Computed values

* CF4/Si(110):H, with each top-layer Si bonded to a single H, coverage 0.80 per nm², intact: HSE06-D3//r2SCAN+rVV10 (remark: not checked against measurements) adsorption energy (negative if bound) -0.11 eV
* hydroxylated α-Al2O3(0001) slab bearing 15.3 bridging OH per square nanometer of surface, band of the antisymmetric deformation of CH3 bonded to O (mixed with the antisymmetric deformation of CH3 bonded to C; 2 modes per cell) at the reacting site after the step O-H* + Hf(MeCp)2Me(OMe) → O-Hf(MeCp)2(OMe)* + CH4, 1.4 nm² cell: GGA-PBEsol (remark: not checked against measurements; the product may have lower forms) infrared intensity (per cell, field normal to the surface) 1.4 km/mol
* t-Hf0.5Zr0.5O2 (112) slab in vacuum (P42/nmc, 8 cation layers), indexed on a 3.6 × 3.6 × 5.2 Å cell, Hf and Zr in alternate planes, with 2 H2O taken up on each face per 37 Å² cell: r2SCAN+rVV10 (remark: not checked against measurements) energy of the crystal that it was cut from relative to the bulk monoclinic (P21/c) phase 94.9 meV per cation
* free pair of neutral cobalt and osmium atoms, lowest electronic state found, head-on collision, by centre-of-mass energy: scalar-relativistic ωB97M-V (remark: not checked against measurements; lacks spin-orbit coupling, which matters here) distance of closest approach (at 1 eV) 1.783 Å, distance of closest approach (at 3 eV) 1.679 Å, distance of closest approach (at 10 eV) 1.486 Å, distance of closest approach (at 30 eV) 1.283 Å, distance of closest approach (at 100 eV) 1.059 Å
* gas-phase reaction WOBr4 + SiH4 → W(O)HBr3 + SiH3Br: transition-state theory on ωB97M(2)//PBE0-D3(BJ) (remark: not checked against measurements) log10 of the rate per molecule in s⁻¹ under 100 Pa of the co-reactant (200 °C) -5.4, log10 of the rate per molecule in s⁻¹ under 100 Pa of the co-reactant (300 °C) -4.0, log10 of the rate per molecule in s⁻¹ under 100 Pa of the co-reactant (400 °C) -3.0
* zinc-blende BN, vacant N lattice site, charge +3, no free-carrier scattering, 1e20 defects/cm³: PBEsol (partly with r2SCAN force constants) + T-matrix and Boltzmann transport (remark: the same calculation in r2SCAN missed its lab check on dopants that give free carriers; the defect's scattering is probably a little low; a lower structure may have been missed; this charge state may not be the stable one) lattice thermal conductivity at 300 K (free paths limited by boundaries to 20 nm) 49.3 W/(m K), lattice thermal conductivity at 300 K (free paths limited by boundaries to 100 nm) 107 W/(m K), lattice thermal conductivity at 300 K (free paths limited by boundaries to 1000 nm) 196 W/(m K)
* NH2/NH-terminated β-Si3N4(0001) with 6.0 NH2 nm⁻² and 6.0 NH nm⁻², F atom (bonded to N of the surface) of reacted ClF3 (split into ClF2 (with no bond to the surface) and F (on N)), coverage 0.67 per nm²: r2SCAN+rVV10 (remark: other products may be lower) bond length F-N (to the surface) 1.43 Å, height above the adsorbate-free surface's top heavy atom 1.1 Å
* NiTe in R-3m: RPBE + Boltzmann transport with electron-phonon scattering (remark: the same calculation in r2SCAN missed its lab check on Hall coefficients for a constant mean free path; without dispersion, so weakly bound layers or chains may lie too far apart) ordinary weak-field Hall coefficient at 295 K (negative if electron-like) (field along a) 2.28 ×10⁻¹⁰ m³/C, ordinary weak-field Hall coefficient at 295 K (negative if electron-like) (field along c) 4.36 ×10⁻¹⁰ m³/C, ordinary weak-field Hall coefficient at 295 K (negative if electron-like) (averaged over directions) 2.97 ×10⁻¹⁰ m³/C, phonon-limited Hall mobility at 295 K (from the means over directions) 8.8 cm²/(V s)
* gaseous ZrF4(SMe2), name: (dimethyl sulfide)tetrafluorozirconium: binary-encounter-Bethe (BEB) theory on Hartree-Fock orbitals with an ωB97M-V threshold (remark: not checked against measurements; Hartree-Fock's electronic state may differ from DFT's) total electron-impact ionization cross section at 12 eV 0.263 Å², total electron-impact ionization cross section at 15 eV 0.827 Å², total electron-impact ionization cross section at 20 eV 3.05 Å², total electron-impact ionization cross section at 30 eV 7.86 Å², total electron-impact ionization cross section at 50 eV 12.7 Å², total electron-impact ionization cross section at 70 eV 14.5 Å²
* gas-phase ion-pair formation e⁻ + HMe-amd → CH3NCCH3⁺ + NHMe⁻ + e⁻, parent molecule: N,N'-dimethylacetamidine: PBE0-D3(BJ)//ωB97X-D3(BJ) (remark: not checked against measurements) thermochemical threshold energy at 0 K 9.22 eV
* the gas-phase ion-pair formation e⁻ + c-C4H2F4 → C4H2F3⁺ (SMILES F[C]1C=CC1(F)F) + F⁻ + e⁻, parent molecule: 3,3,4,4-tetrafluorocyclobutene: B2GP-PLYP-D3(BJ)//ωB97X-D3(BJ) (remark: not checked against measurements) thermochemical threshold energy at 0 K 9.32 eV
* diamond (C), substitutional Er: HSE (remark: not converged with the cell's size; the host's gap may be too narrow; not checked against measurements; 4f levels left out) transition level above valence band (+1/0) 1.01 eV, transition level below conduction band (+1/0) 4.29 eV, transition level above valence band (0/-1) 2.28 eV, transition level below conduction band (0/-1) 3.02 eV
* fluorine substituting for oxygen in amorphous InGaZnO4, at an O site originally bonded to Ga at 1.89 Å, Ga at 1.89 Å, In at 2.20 Å: HSE (remark: a learned potential made the glass; not checked against measurements; one site in one model) reaction energy of filling the O vacancy (negative if favourable) (from ½F2, charge 0 when empty and +1 when filled, Fermi level at the conduction band minimum) -4.67 eV, reaction energy of filling the O vacancy (negative if favourable) (from ½F2, charge +2 when empty and +1 when filled, Fermi level at the conduction band minimum) -3.86 eV
* NHNH* on Mo(321): optB88-vdW//rev-vdW-DF2 (remark: the same calculation in rev-vdW-DF2 missed its lab check) adsorption energy (negative if bound) -3.54 eV, formation energy (against NH3(g) and H2(g)) -0.37 eV
* O/TiN(111) (1 ML in bulk-continuation N sites, 1/3 of the O present as OH), intact adsorbed GaEt3, coverage 1.08 per nm²: r2SCAN on r2SCAN+rVV10 geometries (remark: an idealized termination) work function with the adsorbate 4.17 eV
* N(CH3)3 adlayer on Al-terminated Al3Ti(110), 1.4 nm² cell: rev-vdW-DF2 (remark: not checked against measurements) mean adsorption energy per adsorbate (negative if bound) (0.7 per nm²) -1.04 eV, mean adsorption energy per adsorbate (negative if bound) (1.4 per nm²) -0.99 eV, mean adsorption energy per adsorbate (negative if bound) (2.1 per nm²) -0.93 eV
* rhombohedral LaAlO3 in R-3c, N on O's site, in its lowest form at each charge: HSE (remark: rough, as the host's stress is far from linear; not checked against measurements) pressure coefficient of the transition level's height above the valence band (0/-1) 3 meV/GPa, pressure coefficient of the transition level's depth below the conduction band (0/-1) -12 meV/GPa
* amorphous SiO2 with 4.1 OH per nm², reaction [C7H17NO2Si]H* + Ru(EtCp)2 → [C7H17NO2Si]Ru(EtCp)* + EtCpH (Ru(EtCp)2 = bis(ethylcyclopentadienyl)ruthenium) at a full inhibitor layer of (3-aminopropyl)triethoxysilane (bound by APTES + H* → SiC7H18NO2* + C2H6O; 1.4 per nm²), less one molecule per cell,, 1.45 nm² cell, gas at 10 Pa: transition-state theory on r2SCAN+rVV10 (remark: not checked against measurements; an unconfirmed saddle; one patch of a glass that a learned potential made; other bonds change too; the product can fall back, so it assumes a further step that takes 1 s; the separated products may be too high; the slab has a lower form; with estimated vibrations) log10 of the net rate per site in s⁻¹, ignoring competing reactions (150 °C) -25.6, log10 of the net rate per site in s⁻¹, ignoring competing reactions (250 °C) -22.3, log10 of the net rate per site in s⁻¹, ignoring competing reactions (350 °C) -19.9
* amorphous In-Ga-Zn oxide (In:Ga:Zn = 10:1:1), O atom (bonded to 2 In and 1 Ga; 2.86 Å from the defect) at interstitial H (charge -1; as H on metal; nearest metals In at 1.8 Å, In at 2.1 Å, Ga at 2.9 Å, In at 3.6 Å and In at 3.7 Å): LAK on r2SCAN geometries (remark: such values missed their lab check; a learned potential made the glass; usually not the lowest form at this charge) quadrupole coupling C_Q of ¹⁷O -3.59 MHz
* gas-phase dissociative electron attachment e⁻ + AlH(OMe) → AlH⁻ + OCH3: PBE0-D3(BJ)//ωB97X-D3(BJ) (remark: not checked against measurements) thermochemical threshold energy at 0 K 3.05 eV
* loss of one H atom from adsorbed SiHI to the Co/Si-terminated CoSi(100) surface, leaving SiI* and H*: harmonic transition-state theory on RPBE//rev-vdW-DF2 log10 of the backward rate constant in s⁻¹ (300 °C, per site at unit coverages) 12.6
* single antimony solute atom on a substitutional site 4.1 Å below the (111) surface of copper: BEEF-vdW on rescaled rev-vdW-DF2 geometries (remark: the same calculation in rev-vdW-DF2 missed its lab check on pure metals) substitution energy (Sb taken from gaseous SbH3 minus 3/2 H2, Cu returned to solid Cu) -0.73 eV
* the reaction CH* + O* → OH* + C* on Ir(211): rev-vdW-DF2 (remark: not checked against measurements) reaction energy (each species adsorbed separately) 0.34 eV
* Si-C bond breaking by HF2⁻ in the water-solvated Si(OSiH3)2(OH)-CH3 cluster model of a low-permittivity organosilicate, 3 further explicit waters, etchant at 1 mol/L, associative path: LC-ωPBE-D3(BJ)/SMD//B3LYP-D4 (remark: this method missed its lab check; the change with temperature is unreliable) log10 of the Eyring rate per bond in s⁻¹ (80 °C, 1 mol/L of etchant) -13.2